Co2PdFe4 [I4mm]
functional: PBEsol+DMFT
largest paramagnetic-state d-shell local moment at long times: 2.354 Bohr magnetons
maximum short-time (τ = 0) d-shell moment: 2.655 Bohr magnetons

trigonal ytterbium oxysulfide (Yb<sub>2</sub>O<sub>2</sub>S) [P-3m1], at 3 GPa
functional: r2SCAN+rVV10
atomic volume: 14.9 Å³ per atom